Calculated properties

4H-SiC [P6₃mc], silver at the silicon position (AgSi), 4H polytype, charge -2, spin 1/2, on the hexagonal site of Si, about C1 symmetry, nucleus: C with 3 Si at 1.81 to 1.83 Å and 1 Ag at 2.14 Å, 3.44 Å from the atom with the most spin by HSE06 hybrid DFT -> isotropic HFCC for ¹³C 30.5 MHz, anisotropic ¹³C HFC A_aniso (A∥ = A_iso + 2A_aniso) 22.7 MHz, site spin magnetisation (Voronoi-cell integration) 0.230 electrons, l = 0 projected spin population in the atom's PAW sphere 0.008 electrons, site-projected net spin of p character (PAW sphere) 0.126 electrons